* monoclinic AsSCl (P21/m, no. 11): HSE06+D3 theoretical E_gap 1.93 eV
* Ta3N (P-6m2): PBEsol formation enthalpy -0.50 eV per atom